Ru3GaC (Pm-3m); PBEsol; formation energy: 0.0 eV per atom
MgHfNi₄ (F4̄3m); revTPSS; formation energy: -0.4 eV per atom
Mg₂CdSn₂S₅ (R3m); WC (remark: doubtful: it includes the strain energy of another functional's geometry); formation energy: -1.0 eV per atom
K₂InBiI₆ (R3); LDA; formation energy: -1.1 eV per atom